crystal	case	method	remark	result
the gas-phase dissociative ionization e⁻ + n-C3F7OCH3 → CH3OCF2CFCF3 + F⁺ + 2 e⁻	parent molecule: heptafluoropropyl methyl ether	PBE0-D3(BJ)//ωB97X-D3(BJ)	-	thermochemical onset at 0 K 22.23 eV
an O vacancy holding two H in amorphous In-Zn oxide (In:Zn = 5:1)	-	HSE06 (relaxed in HSE06)	a learned potential made the glass; not checked against measurements; a larger cell would probably lower r2SCAN's barrier at some sites	standard deviation σ among sites of the smallest one-hop energy barrier for converting two metal-bonded hydrogen atoms into one metal-bonded hydrogen atom and a hydroxyl at charge 0 0.23 eV